Computed values

compound; case; method; remark; magnetic moment per Li atom [μ_B]; first-neighbour distance of the Li atom [angstrom]
Li substituted at the Cu position in non-crystalline Cu50Zr50; averaged over sites; r²SCAN; a learned potential made the glass; 0; 2.46